r2SCAN on r2SCAN+rVV10 geometries gives a surface N atom (bonded to H and 2 Si; 2.2 Å below the surface's top heavy atom; one of 6 alike) of β-Si3N4(10-10) with 4.5 NH2 and 4.5 NH per nm² a ground-state q_Bader(N) of -1.96 e and a Bader charge of N with the core hole (hole charge included) of -1.55 e.

r2SCAN predicts that Al-terminated θ-CuAl2(110) with 8.0 F atoms per nm², deposited at random and annealed (mean of 2 samples, cut with its top layer 1.35 Å above the next (Al) layer, termination variant 1, 163 Å² surface cell) has a mean Al-F bond length between added atoms and substrate of 1.82 angstrom.

HSE06 predicts that tetragonal CdPd5Se (#123) (at the r2SCAN equilibrium geometry) has a Sharvin conductance per unit area through the (001) plane of 0.261 ×10¹⁵ S/m², a Sharvin conductance per unit area through the (100) plane of 0.275 ×10¹⁵ S/m², a Sharvin conductance per unit area through the (110) plane of 0.280 ×10¹⁵ S/m², a Sharvin conductance per unit area through the (101) plane of 0.291 ×10¹⁵ S/m² and a Sharvin conductance per unit area through the (111) plane of 0.283 ×10¹⁵ S/m².

RPBE on rescaled r2SCAN geometries (VASP) predicts that Y_Au at the ISF on the (111) plane in cubic Au (#225) (relative to the bulk site) (remark: not checked against measurements) has an E_site at d = 1.2 Å from the fault center (hexagonal layer) of -0.028 eV and a relative energy of the site with local cubic stacking at a distance of 3.6 Å from the middle of the fault of -0.023 eV.

DD-r2SCAN gives a tellurium-vacancy complex (Te_{Si}–V_{Si}) in Si (spin magnetic moments of 1 and 2 μB in charge states +1 and 0, respectively) (remark: the spin is unsure; the carrier changes its orbital on the way; from an extrapolated curve; such barriers missed their lab check, and real ones can be far lower) a classical e⁻ capture barrier (CCD curve crossing, q_initial = +1) of 0.42 eV and a classical activation energy for hole capture at charge 0, from the CC diagram of 0.11 eV.

r2SCAN predicts that the 13 O atoms (those within 4 Å of the defect) at an O vacancy holding one H (charge -1; as H on metal; the missing O was bonded to 3 In and 1 Zn; nearest metals Zn at 1.7 Å, In at 2.0 Å, In at 2.3 Å, In at 2.3 Å and Zn at 3.0 Å) in amorphous form of InGaZnO4 (remark: not checked against measurements; a learned potential made the glass; it may ionize in a larger cell; metals trap two of the electrons, and in HSE06 such forms are almost never as stable as charge +1; without the cell's charged background, about 0.2 eV higher per unit of positive charge) has a mean initial-state O 1s core-level shift (CLS) in binding energy vs. the same atoms without the defect of -0.05 eV.

harmonic transition-state theory on r2SCAN+rVV10//rev-vdW-DF2 predicts that the reaction CH3C(CH3)O* → CH3CCH3* + O* on Si-terminated C49-TiSi2(021) (axes a < c < b) (remark: the same calculation in rev-vdW-DF2 missed its lab check on barriers) has a common logarithm of the rate constant of the back reaction in s⁻¹ per site, at 300 °C and unit coverages of 3.9 and a log10 of the reactive sticking probability at 300 °C of 0.0.

LDA gives an antiparallel ZrSe2 homobilayer with an interlayer registry midway between AbC AcB and AbC BaC (under -2% biaxial strain, stacking listed bottom to top, anions in uppercase) (remark: not checked against measurements; rough, as the gap is nearly or fully closed) an energy difference relative to the AbC AcB stacking configuration of 11.33 meV per unit cell and an interlayer spacing d (between the facing atomic planes) of 2.985 angstrom.

detailed balance with unit sticking on RPBE//rev-vdW-DF2 gives surface-bound MoOCl on silicon-terminated tetragonal MoSi2(112) (remark: the same calculation in rev-vdW-DF2 missed its lab check on binding energies) a log10 k_des(200 °C) in s⁻¹ of -29.0, a log10 k_des(300 °C) in s⁻¹ of -20.8 and a log10 k_des(400 °C) in s⁻¹ of -15.0.

ωB97M-V/SMD//B3LYP-D4 gives the aqueous cleavage of the Si-C bond of Si(OSiH3)2(OH)-CH3 (a cluster model of a low-k organosilicate) by F⁻ (3 further explicit waters, etchant at 1 mol/L, associative path) (remark: this method missed its lab check) a ΔG‡ at 25 °C (maximum rise in G from the reactants or any prior minimum) of 169.6 kJ/mol, a log10 k (Eyring, per bond, k in s⁻¹, 25 °C, 1 M etchant) of -16.9 and a decimal logarithm of the second-order Eyring rate coefficient per bond in dm³ mol⁻¹ s⁻¹ at 25 °C and infinite dilution of -16.9.

DD-RSH-CAM gives the nickel interstitial in hexagonal CdS (remark: a lower state may be missing; less sure for a partly filled d or f shell; this method missed its lab check) a (+/2+) defect level above the top of the valence band of 2.00 eV and a (+/2+) defect level below the bottom of the conduction band of 0.81 eV.

transition-state theory with Eckart tunneling on PW6B95-D3(BJ)//ωB97X-D3(BJ) predicts that the gas-phase reaction Ru(chd)(CO)2 + Si(OOH)(OSiH3)3 → RuH(OOSi(OSiH3)3)(chd)(CO)2 (second reactant: a molecular model of a hydroperoxide; surface modeled: silica; chd: 1,3-cyclohexadiene) (remark: not checked against measurements) has a base-10 logarithm of the limiting high-pressure rate constant k∞ in cm³ molecule⁻¹ s⁻¹ at 100 °C of -24.7, a base-10 logarithm of the limiting high-pressure rate constant k∞ in cm³ molecule⁻¹ s⁻¹ at 200 °C of -23.3, a base-10 logarithm of the limiting high-pressure rate constant k∞ in cm³ molecule⁻¹ s⁻¹ at 300 °C of -22.3 and a base-10 logarithm of the limiting high-pressure rate constant k∞ in cm³ molecule⁻¹ s⁻¹ at 400 °C of -21.6.